Computed values

Ni1 Ru1 Sc1 Zr1 (Pmmm) was studied in DFT-r2SCAN, where its minimum scandium–nickel bond distance d_min equals 2.77 angstrom and its minimum zirconium–ruthenium bond distance d_min equals 2.77 angstrom.
Within DFT-r2SCAN, Al1 Ge3 La4 (Pmm2) is found to have a minimum aluminum–germanium bond distance d_min of 2.62 angstrom, a Ge–Ge nearest-neighbor distance of 2.67 angstrom, a minimum lanthanum–germanium bond distance d_min of 3.19 angstrom and a minimum lanthanum–aluminum bond distance d_min of 3.23 angstrom.
Within r²SCAN+rVV10, K2LiTaSe4 (Fddd) is found to have a minimum tantalum–selenium bond distance d_min of 2.39 angstrom, a minimum lithium–selenium bond distance d_min of 2.56 angstrom and a minimum potassium–selenium bond distance d_min of 3.46 angstrom.
Within r²SCAN+rVV10, Br9 Cd2 Cs3 Hg1 (P-3m1) is found to have a minimum cadmium–bromine bond distance d_min of 2.74 angstrom, a minimum mercury–bromine bond distance d_min of 2.78 angstrom and a minimum cesium–bromine bond distance d_min of 3.89 angstrom.
Within r²SCAN+rVV10, Cu3SeAt (Cm) is found to have a minimum copper–selenium bond distance d_min of 2.38 angstrom, a Cu–Cu nearest-neighbor distance of 2.43 angstrom and a minimum copper–astatine bond distance d_min of 2.65 angstrom.
Within DFT-r2SCAN, Ta3V8W (P3m1) is found to have a V–V nearest-neighbor distance of 2.47 angstrom, a minimum tantalum–vanadium bond distance d_min of 2.86 angstrom and a minimum vanadium–tungsten bond distance d_min of 2.86 angstrom.
Within DFT-r2SCAN, anatase hafnium oxide (I4_1/amd) is found to have a minimum hafnium–oxygen bond distance d_min of 2.06 angstrom.
Ag1 In1 Ir1 Mg1 (F-43m) was studied in DFT-r2SCAN, where its minimum iridium–indium bond distance d_min equals 2.81 angstrom and its minimum magnesium–silver bond distance d_min equals 2.81 angstrom.
Within r²SCAN+U, Cr1 O12 P3 Sr1 Ti1 (R3c) is found to have a minimum phosphorus–oxygen bond distance d_min of 1.51 angstrom, a minimum titanium–oxygen bond distance d_min of 1.90 angstrom, a minimum chromium–oxygen bond distance d_min of 1.94 angstrom and a minimum strontium–oxygen bond distance d_min of 2.53 angstrom.
Ir1 Ni14 Sn1 (Amm2) was studied in DFT-r2SCAN, where its Ni–Ni nearest-neighbor distance equals 2.43 angstrom, its minimum nickel–iridium bond distance d_min equals 2.53 angstrom and its minimum nickel–tin bond distance d_min equals 2.53 angstrom.
Cu3 F12 Ru1 Tl2 (C2/m) was studied in r²SCAN+U, where its minimum copper–fluorine bond distance d_min equals 1.90 angstrom, its minimum ruthenium–fluorine bond distance d_min equals 1.92 angstrom and its minimum thallium–fluorine bond distance d_min equals 2.79 angstrom.
C3 Mo2 Sc2 (C2/m) was studied in DFT-r2SCAN, where its minimum molybdenum–carbon bond distance d_min equals 2.04 angstrom and its minimum scandium–carbon bond distance d_min equals 2.29 angstrom.